Within GFN1-xTB (tight binding), LiAg3Cl4 [I-42m] is found to have an effective mass of electrons of 1.07 m0.
Within PBEsol, YSc$_{2}$Al [P4mm] is found to have an elastic modulus C$_{13}$ of 55.57 GPa, an elastic modulus C$_{33}$ of 74.66 GPa, an elastic modulus C$_{44}$ of 58.01 GPa, a ν$_{H}$ of 0.276, a polycrystalline longitudinal sound velocity of 5.284 km s⁻¹ and a polycrystalline shear wave velocity of 2.941 km s⁻¹.
RbZnAuTe$_{2}$ [Cmme] was studied in r2SCAN, where its V/N equals 33.7 A^3/atom.
Within PBEsol+DMFT, the (100) face of GdRuSi [P4/nmm] (4.2-Å-thick slab) (remark: 4f levels left out) is found to have a calculated E$_{gap}$ of 0.00 eV.
Within r2SCAN, LiScPb$_{2}$O$_{6}$ [R3] is found to have an E$_{form}$ of -1.85 eV/atom.
Substitutional I on the S site (I$_{\mathrm{S}}$) (site 2 of 3) in pentavanadium octasulfide [C2/m] (sublattice concentration 1/16) was studied in HSE06 (remark: doubtful: the cell isn't fully relaxed), where its near-Fermi-level density of states (DOS, window half-width ≈ 0.4 eV) equals 0.038 states/eV per atom, its near-E$_{F}$ spin polarization equals 98.15 %, its total spin magnetic moment of the cell equals 19 Bohr magnetons and its maximum site-projected spin moment equals 1.969 Bohr magnetons.
Within r2SCAN+rVV10, an ultrathin sheet of Sb$_{6}$S$_{4}$Se$_{2}$Te$_{3}$ [Cm] (number of layers: 2) is found to have a calculated E$_{gap}$ of 0.47 eV.
Within DSH, neutral interstitial H (H$_{\mathrm{i}}$) in BaSbAsO$_{6}$ [P312] (27 atoms per supercell) (remark: doubtful) is found to have a calculated largest energy gap near the Fermi level of 3.277 eV.
Within HSE06, substitutional Lu on the Sr site (Lu$_{\mathrm{Sr}}$) in SrZnF$_{4}$ [C2/c] (sublattice concentration 1/4) is found to have a calculated largest energy gap near the Fermi level of 5.840 eV, a calculated energy separation between the highest filled and lowest empty states of 0.457 eV, a total spin magnetic moment of the cell of 1 Bohr magnetons and a maximum site-projected spin moment of 0.358 Bohr magnetons.
Within HSE06, Ag substituting for Au in K3NaAu2Bi2 [Pm] (12.5% Ag) is found to have a unit-cell parameter a of 6.404 Å, a b of 6.447 Å, a c of 6.832 Å, a mean dopant-site bond length (CN = 2) of 2.788 Å and a relative change in volume per atom of 0.688 %.
Ta$_{2}$V$_{3}$Ni [R$\bar{3}$m] was studied in LDA, where its near-Fermi-level density of states (DOS, window half-width ≈ 0.4 eV) equals 1.165 states/eV per atom.
Within HSE06, RaPtCl$_{6}$ [R$\bar{3}$m] is found to have an E$_{form}$ of -1.34 eV/atom.